First-principles data

Mo(NH)Br* dissociation to MoBr* + NH* on β-Mo2N(001) (Mo/N termination)
functional: harmonic transition-state theory on optB88-vdW//rev-vdW-DF2
remark: the same calculation in rev-vdW-DF2 missed its lab check on barriers; the surface itself rearranges; a much lower path may exist
lg(k_fwd/s⁻¹) at 200 °C: 0.2
lg(k_fwd/s⁻¹) at 300 °C: 2.4
lg(k_fwd/s⁻¹) at 400 °C: 3.9
log10 kb (s⁻¹ per site, unit coverages) at 300 °C: 6.7

diamond(111), with one H on each top C atom, reaction C-H* + MoO2Cl2 → C-MoO2Cl* + HCl (ligand exchange on a hydrogen-ended surface), 0.88 nm² supercell
functional: transition-state theory on r2SCAN+rVV10
remark: not checked against measurements
log10 of the surface reaction rate constant in s⁻¹, starting from the adsorbed state, at 300 °C: -17.7
log10 of the surface reaction rate constant in s⁻¹, starting from the adsorbed state, at 400 °C: -13.1

decomposition of SiH3* to SiH2* and H* on the Sc/Si-terminated (010) surface of ScSi indexed with c < a < b
functional: RPBE//rev-vdW-DF2
activation barrier relative to the adsorbed reactant: 0.41 eV

c-silicon, substitutional Ni (Ni_Si), charge +1, spin 1/2, about C3v symmetry, nucleus: Si with 4 Si at 2.36 Å, 7.64 Å from the atom with the most spin, mean of 3 alike
functional: r2SCAN on HSE06 geometries
remark: sensitive to the k-mesh; the isotropic part lacks core polarization
²⁹Si a_iso: -4.79 MHz
²⁹Si anisotropic hyperfine parameter b (with A∥ = a + 2b): -1.30 MHz

free pair of neutral rubidium and mercury atoms, head-on approach along the lowest potential curve found, at the stated c.m. energy
functional: scalar-relativistic r2SCAN
remark: not checked against measurements
minimum interatomic separation R_min in a collision at 1 eV: 2.646 Å
minimum interatomic separation R_min in a collision at 3 eV: 2.288 Å
minimum interatomic separation R_min in a collision at 10 eV: 1.876 Å
minimum interatomic separation R_min in a collision at 30 eV: 1.545 Å
minimum interatomic separation R_min in a collision at 100 eV: 1.225 Å
minimum interatomic separation R_min in a collision at 300 eV: 0.969 Å

Si₂Ge≡Si• centre near the interface of SiO2 on Si0.5Ge0.5(001) pseudomorphically strained to Si, 0.8 Å into the Si0.5Ge0.5 from interface 2, total charge 0, reaction: Si• + H2 → Si-H + H
functional: LC-ωPBE
remark: one path at one site in one model; the released atom ends up bonded, not free; the same calculation in HSE06 missed its lab check
Ea,fwd: 1.13 eV

gas-phase reaction MoCl3(NH2)2 → MoCl2(NH2)2 + Cl
functional: a collision-limit estimate on r2SCAN-D4//PBE0-D3(BJ)
remark: not checked against measurements
upper limit of log10 k∞ (k∞ in s⁻¹) at 200 °C: -15.7
upper limit of log10 k∞ (k∞ in s⁻¹) at 300 °C: -9.9
upper limit of log10 k∞ (k∞ in s⁻¹) at 400 °C: -5.7

rutile-phase TiO2 containing 2 In in place of Ti and 1 vacant O site per 12 formula units, stress-free Pm cell, most stable ordering found, in the frame of the ideal rutile cell with a ≤ b
functional: r2SCAN+rVV10
remark: not checked against measurements; the rutile cell can't hold a distortion that may lower it; the cell is polar, so this may be a frozen ferroelectric's response; undoped rutile TiO2 comes out much too soft; includes local shifts around the defects
ionic polarisation using formal charges: 8.1 μC/cm2

SiMe2Cl2 adsorbed on bare NiAl(110), coverage 1.08 per nm², reacted: split into SiC2H6Cl (on Al and Ni) and Cl (on Al and Ni), 1 Si-Cl bond opened
functional: vdW-DF2
remark: the same calculation in r2SCAN+rVV10 missed its lab check; other products may be lower
ΔE_ads, reactive, from the gas phase (exothermic < 0): -0.47 eV

CaF2 [Fm-3m], O on F's site, in its lowest form at each charge
functional: DFT (r2SCAN)
remark: a doubtful state; not checked against measurements
lowest principal value of the defect elastic dipole, q = +1, Fermi energy at the valence-band maximum (expansion positive): 0.4 eV
middle principal elastic dipole moment at charge +1, Fermi level at VBM (sign convention: positive expands the crystal): 4.4 eV
largest principal value of the elastic dipole tensor in charge state +1 with the Fermi level at the VBM (positive for lattice expansion): 7.2 eV

aqueous conversion of [Ge(C4H4O6)(OH)2(H2O)] (trigonal bipyramidal, singlet, ligand bound by 1 alcohol O and 1 carboxyl O, protonated at alcohol O and carboxyl O) to [Ge(C4H4O6)(OH)2(H2O)2] (octahedral, singlet, ligand bound by 1 alcohol O and 1 carboxyl O, protonated at alcohol O and carboxyl O), balanced by liquid water; ligand, in any protonation state: L-tartrate
functional: ωB97M-V/SMD//B3LYP-D4 with 12 explicit outer waters and a learned potential's vibrations
remark: not checked against measurements; unsure by about 10 kJ/mol
standard Gibbs energy change at 25 °C: 20.0 kJ/mol

AlN(10-10), with one NH2 on each top Al and one H on each top N, band of the bend of NH bonded to Al and Hf (mixed with the rock of NH2 bonded to Al; the lower in wavenumber of 2 such; one mode per cell) at the reacting site after the step N-H* + Hf(NMe2)4 → N-Hf(NMe2)3* + HNMe2, 0.9 nm² cell
functional: DFT-PBEsol
remark: not checked against measurements; the product may have lower forms
infrared band strength per cell for out-of-plane polarisation: 1.1 km/mol

hydroxylated monoclinic ZrO2(-111) surface (4.5 bridging OH/nm²), O atom (in C3H5O2; bonded to C, and to Zr of the surface) of reacted EtCOOH (split into C3H5O2 (on Zr) and H (on O)), 0.75 nm⁻² coverage
functional: r2SCAN on r2SCAN+rVV10 geometries
remark: other products may be lower
Bader charge on O in the ground state: -1.29 e
final-state Bader charge of O, including the core-hole charge: -0.75 e
ΔN_Bader of the adsorbate (core-hole state minus ground state, overestimates charge transfer): 0.21

coherent epitaxial Os film on Nb(100)
functional: DFT-PBEsol
remark: the same calculation in r2SCAN+rVV10 missed its lab check on wetting
film growth energy per atom for ML 1 with unstrained bulk metal as the reference (negative sign = wetting): 0.03 eV
per-atom energy of added monolayer 2 with the unstrained bulk metal as zero: 1.04 eV
per-atom energy of added monolayer 3 with the unstrained bulk metal as zero: 1.01 eV
areal energy cost of depositing the first monolayer from the bulk metal (negative if favorable): 0.05 J m-2
average energy per atom to desorb the whole first monolayer as free atoms: 9.43 eV
energy change per atom on swapping the first monolayer with the substrate's outermost layer: -0.20 eV

Cu in place of one Si atom in the top plane of the Mo/Si-terminated tetragonal MoSi2(110) surface
functional: BEEF-vdW on rescaled rev-vdW-DF2 geometries
remark: the same calculation in rev-vdW-DF2 missed its lab check on pure metals
substitutional formation energy E_form (Cu supplied by solid copper, Si removed to solid silicon): 0.39 eV

Mg on Zn's site near the interface of amorphous HfO2 on amorphous InGaZn4O7, 2.3 Å into the amorphous InGaZn4O7 from interface 1
functional: hybrid DFT (HSE06)
remark: one site in one model; shallow levels aren't counted
thermodynamically stable charge state for all Fermi levels in the gap of amorphous InGaZn4O7: 0.00 e